Computed values

We ran vdW-DF-cx on OsO2BrCl in Fmm2 and found that its calculated band gap E_g is 0.0 eV.

When substitutional Ta on the vanadium site (site 1 of 4) in Mo3V8Ti in #156 (substituted fraction x = 1/24) is calculated with DFT-PBEsol, the average DOS within approximately ±0.4 eV of the Fermi level is 0.826 states/eV per atom.

We ran DFT-HSE06 on the (010) surface of Sr2ScBiO6 in P21/c (11.6 Å film) and found that its electron affinity is 4.1 eV.

We ran TASK on a Sc2Ba2Sb2P(100) slab in #139 (film 12.3 angstroms in thickness) and found that its average DOS within approximately ±0.2 eV of the Fermi level is 0.418 states/eV per atom.

When substitutional Bi on the Te site (next to 2 Hf and 1 Pt) in a sheet of PtHf2Se4Te2 (substituted fraction x = 1/10) is calculated with DFT-HSE06 (remark: doubtful: the run may have ended in a false, metastable or unconverged electronic or spin state), the workfunction is 4.5 eV.

When a NiIr4Ru4(001) slab in #139 (film 7.5 angstroms in thickness) is calculated with BEEF-vdW, the workfunction is 5.4 eV.

We ran DFT-r2SCAN on a (100) surface slab of AuWTa (approximately 8 Å thick, with Ag on the outermost Au sites) and found that its workfunction is 4.1 eV.

When substitutional Ga on the Ge site (3-fold site) in Hf3Co2Ge4 in #12 (substituted fraction x = 1/16) is calculated with r2SCAN+rVV10 (remark: doubtful: the cells may be in different spin or electronic states, so their differences needn't come from the stated change), the average DOS within approximately ±0.4 eV of the Fermi level is 0.378 states/eV per atom and the net μ_spin per cell is 6.785 μ_B.

We ran DFT-r2SCAN on substitutional Ga on the B site in manganese aluminum boride MAB phase (substituted fraction x = 1/10) and found that its a is 3.022 Å, its unit-cell edge length b is 11.26 Å, its unit-cell parameter c is 3.038 Å, its average nearest-neighbor distance at the 2-coordinate dopant site is 2.053 Å and its lattice volume change on a per-atom basis is 16.03 %.

When a WBaN3(001) slab in #12 (film 12.4 angstroms in thickness) is calculated with mBEEF, the electron affinity is 2.1 eV.

We ran PBEsol+D3 on a neutral Zn vacancy (site 3 of 7) in ordered Mg0.125Zn0.875O in #8 (calculated in a cell of 32 atoms) and found that its net μ_spin per cell is 1.938 μ_B and its largest on-site spin moment is 0.390 μ_B.

We ran DFT-HSE06 on ordered Mg0.75Zn0.25O in #215 and found that its calculated widest DOS gap near the Fermi level E_F is 4.454 eV and its calculated electronic gap between occupied and empty levels is 4.454 eV.